Calculated properties

wurtzite zinc(II) oxide, antimony atom occupying a zinc lattice site, overall spin moment 0 μB when the defect charge is +3, 1 μB when it is +2, metastable arrangement when it is +3 | HISS (remark: one charge is never the lowest (negative U)) | mass-weighted structural difference ΔQ = (Σ mi ΔR_i²)^½ between charge states +3 and +2 1.74 amu^½ Å | largest single-atom relaxation between charge states +3 and +2 0.13 Å
amorphous Ga-Zn-O with Ga:Zn = 1:2, Ga atom (bonded to 4 O; 3.79 Å from the defect) at interstitial H (charge -1; as H on metal; nearest metals Ga at 1.5 Å, Ga at 2.6 Å, Zn at 2.9 Å, Zn at 3.0 Å and Ga at 3.1 Å) | LAK on r2SCAN geometries (remark: such values missed their lab check; a learned potential made the glass; usually not the lowest form at this charge; includes a lasting rearrangement of the glass) | ⁷¹Ga quadrupolar coupling constant C_Q 12.0 MHz
GaN:F (P63mc, [F] = 2.7×10²¹ cm⁻³, 6.25% of N sites), dopants neutral and periodically arranged, cell fixed at undoped r2SCAN, Wyckoff site symmetry m, no SOC | LAK on r2SCAN geometries (remark: not checked against measurements; another form is close in energy, and other methods may prefer it) | calculated mean energy of the in-gap impurity band above the valence band maximum 1.46 eV | calculated energy of the in-gap impurity band bottom with respect to the valence band edge 0.62 eV | calculated maximum energy of the in-gap impurity band (IB), referenced to Ev 1.86 eV | electron filling of the in-gap dopant band 100 % | in-gap IB weight on F 11 % | proportion of the impurity-induced gap states on the fluorine atom's nearest neighbours 45 %
zinc-blende ZnSe [F-43m], Al on Zn's site next to Li on Zn's site, charge 0, Cs symmetry, local vibrational mode: the highest of 6, mainly a stretch of Se-Li | RPBE at r2SCAN's lattice | harmonic wavenumber for a supercell of 64 lattice sites with single-k-point sampling 428 cm⁻¹
the reaction Rh(CH2CHCH2)(CO)2* + H* → Rh(CO)2* + CH3CHCH2* on Rh(211) precovered with 11.2 H per nm², 1.07 nm² cell | harmonic transition-state theory on optB88-vdW//rev-vdW-DF2 (remark: the same calculation in rev-vdW-DF2 missed its lab check on clean surfaces' barriers; the layer rearranges into a higher form than its reference, and a lower one may exist; the barrier may be too low, as DFT didn't follow the whole path; DFT didn't follow the whole path; may be too fast, as any rise to the separated fragments isn't counted) | lg(kf/s⁻¹) at 200 °C, site-normalised, unit coverages 4.5 | lg(kf/s⁻¹) at 300 °C, site-normalised, unit coverages 6.1 | lg(kf/s⁻¹) at 400 °C, site-normalised, unit coverages 7.2
clean Ge(001)-(2×1), reaction AsH2C(CH3)3(g) → AsHC(CH3)3* + H* (dissociative adsorption; AsHC(CH3)3 goes to the Ge atom and H to the Sn atom) at the two atoms of one dimer (bare Ge and bare Sn), 2.56 nm² simulation cell | transition-state theory on HSE06-D3(BJ)//r2SCAN+rVV10 (remark: r2SCAN+rVV10 missed its lab check on barriers) | log10 of the surface reaction rate constant in s⁻¹, starting from the adsorbed state, at 300 °C 3.9 | log10 of the surface reaction rate constant in s⁻¹, starting from the adsorbed state, at 400 °C 5.2 | log10 of the surface reaction rate constant in s⁻¹, starting from the adsorbed state, at 500 °C 6.2
gaseous Ge(OAc)2, name: bis(acetato)germanium | binary-encounter-Bethe (BEB) theory on Hartree-Fock orbitals with an ωB97M-V threshold (remark: this method missed its lab check) | maximum total ionisation cross section by electron impact 16.2 Å²
single-layer CuYP2Se6 with the CuInP2S6 structure, in a form with the mobile ion in the middle plane, moved towards the other metal, on the polar form's lattice | DFT-PBEsol (remark: not checked against measurements) | total-energy difference E_tot − E_tot(polar) -16.16 meV per 10-atom cell